With r²SCAN, we obtain for ZrIn2PbO6 (R32) (at 4.5 GPa) a theoretical electronic band gap of 2.29 eV.

With r2SCAN+D3(BJ), we obtain for ordered MoS1.25Se0.75 (P3m1) (under biaxial strain of +2% in the (0001) plane) (remark: doubtful: the gap is so narrow that the bands may be crossed or inverted) a theoretical electronic band gap of 0.10 eV.

With r²SCAN, we obtain for Sr2MnBiO6 (Fm-3m) a theoretical electronic band gap of 0.00 eV.

Calculations on ordered Ba0.25Sr0.25Ca0.5TiO3 (I4/mmm) with PBE0+D3(BJ)-ATM yield a theoretical electronic band gap of 4.00 eV.